monoclinic Mg₂Zn₂Se₃Te (#6)
functional: r2SCAN meta-GGA
mean bond length between the Mg site and its 4 nearest neighbours: 2.595 Å